First-principles data

Q: What does r²SCAN+rVV10 give for the (012) surface plane of AsMgPSn in I2$_1$2$_1$2$_1$, orthorhombic?
A: The specific surface energy is 0.9 J/m^2.

Task: estimate the r²SCAN result for BHf$_2$In in P6$_3$/mmc, hexagonal.
Answer: crystallographic density D$_x$ 10.55 g/cc, formation energy ΔE$_{cp}$ relative to the most competing phases 60 meV per atom, cohesive energy (E$_{coh}$) 5.84 eV per atom and DOS(E$_F$) 0.48 per eV per atom

Q: What does a fit to the RPA's screening (on r²SCAN's bands) give for CdTe$_5$Zn$_4$ in I$\bar{4}$, tetragonal?
A: The range-separation parameter μ is 1.16 Å⁻¹.

Task: estimate the HSE result for Bi$_4$CO$_{18}$Si$_5$ in Pm, monoclinic.
Answer: V/N 14 Å^3/atom

Q: What does r²SCAN+rVV10 give for AuSe$_2$ in P2$_1$/m, monoclinic?
A: The magnetic moment is 0.0 μ_B/atom.

Task: estimate the r²SCAN result for the (100) surface of Bi2O2(SO4) in P21/c.
Answer: specific surface energy 0.3 J/m^2

Task: estimate the r²SCANh result for Al$_{15}$MnO$_{32}$Zn$_8$ in C2/m, monoclinic.
Answer: V/N 9 Å^3/atom

Task: estimate the r²SCAN result for CaZn in Cmcm, orthorhombic (remark: another defect is cheaper).
Answer: E$_{form}$ of the lowest-energy stoichiometric antisite pair 1.89 eV

Task: estimate the r²SCAN+rVV10 result for arsenic trioxide (As$_2$O$_3$) in P2$_1$, monoclinic.
Answer: E$_f$ -1.3 eV per atom
As measured, As4O6 (monoclinic, P21/c) has a formation enthalpy of -313 kcal/mol, or -1.36 eV/atom (298 K).

Q: What does LDA give for As$_4$Ga$_2$Sr$_3$ in C2/c, monoclinic?
A: The magnetic moment is 0.0 μ_B/atom.

Task: estimate the r²SCAN+rVV10 result for the (010) surface of K2CrO4 in Pnma (no spin).
Answer: specific surface energy 0.4 J/m^2

Q: What does r²SCAN give for Ac2SnTe in I41/amd?
A: The magnetic moment is 0.0 μ_B/atom.